Computed values

Cu16Al16Si4O41 (P1, No. 1) by r2SCAN+U+rVV10 -> calculated band gap of the free-standing monolayer 0.00 eV
LiNH2 (P-42_1m, No. 113) by vdW-DF3-opt2 -> calculated band gap of the free-standing monolayer 3.00 eV